Simulation summary

Within PET-OMAD-S (machine-learned potential), Ge8MoTi2Zr (C222, no. 21) is found to have a K0 of 127 GPa.